First-principles data

Formula; Space group; Functional; E_f [eV/atom]
LiInO2; P4/mmm; rev-vdW-DF2; -1.52
HgZnSTe; R3m; revPBE+D3(BJ); -0.31